{"compound": "BaSr2Ga4O9", "space_group": "R32", "method": "PBEsol", "density [g/cm³]": 6.262, "mean distance to the nearest neighbour [Å]": 2.082, "lattice constant a [Å]": 5.482, "lattice constant c [Å]": 22.48, "mean distance from the Ga site to its 6 nearest neighbours [Å]": 2.012}
{"compound": "AlB3SbAs3", "space_group": "Cm", "method": "r2SCAN", "density [g/cm³]": 4.912, "mean distance to the nearest neighbour [Å]": 2.160, "lattice constant a [Å]": 12.06, "lattice constant b [Å]": 3.625, "lattice constant c [Å]": 6.362, "β of the conventional cell [°]": 99.40}